| Crystal | Case | Functional | Remark | Activation free energy at 25 °C (largest rise from the reactants or any earlier minimum) [kJ/mol] | log10 of the pseudo-first-order Eyring rate constant per bond in s⁻¹ at 25 °C and 1 mol/L preassociated etchant |
|---|---|---|---|---|---|
| aqueous oxidation of the Si-Si bond of SiH2(SiH3)-SiH3 (a cluster model of silicon) by H2O2 with F⁻ | extra explicit H2O: 3, etchant: 1 M and preassociated, oxidation: multistep | PBE0-D3(BJ)/SMD//B3LYP-D4 | this method missed its lab check | 92.5 | -3.4 |